CrRh$_{2}$Co (100) in #139, thickness t = 5.6 Å | DFT (r2SCAN) | γ$_{surf}$: 2.32 J m⁻²
MgZr2In in I4/mmm, (100) surface, 6.5 Å film | r²SCAN+SOC (remark: doubtful: it includes the strain energy of another functional's geometry) | γ$_{surf}$: 1.47 J m⁻²
MgCdZn2Te4 in R3m, (11-20) surface, 8.8 Å film | hybrid DFT (HSE06) | γ$_{surf}$: 0.25 J m⁻²
Y3FeAl3Sn2 in P-62m, (10-10) surface, 18.6 Å film | HSEsol (remark: doubtful: it includes the strain energy of another functional's geometry) | γ$_{surf}$: 1.28 J m⁻²
HfNb$_{2}$WN$_{4}$ (11-20) in #187, thickness t = 4.5 Å | PET-OMat-S (machine-learned potential) | γ$_{surf}$: 1.86 J m⁻²
La2AgCu in Pmn21, (100) surface, 9.4 Å film | BLYP (remark: doubtful: it includes the strain energy of another functional's geometry) | γ$_{surf}$: 0.80 J m⁻²
CsScS$_{2}$ (11-20) in #160, thickness t = 5.7 Å | DFT (PBEsol) | γ$_{surf}$: 0.53 J m⁻²
ZnAl (100) in #129, thickness t = 7.0 Å | hybrid DFT (HSE06) (remark: doubtful: it includes the strain energy of another functional's geometry) | γ$_{surf}$: 0.96 J m⁻²